Simulation summary

1. orthorhombic HfTi3C2N2 (Pmmm, orthorhombic): HSE12 calculated band gap Eg 0.00 eV
2. rhombohedral LaYBi2 (R-3m, rhombohedral): r²SCAN+SOC atomic volume 34.0 Å^3/atom
3. tetragonal Ag2ZnO4 (I41/a, tetragonal): DFT (r2SCAN) enthalpy of formation -0.44 eV/atom
4. tetragonal Ti3Cu4 (I4/mmm, tetragonal), uniaxial [001] strain of -1%: PBEsol+SOC net spin moment 0.05 μB/atom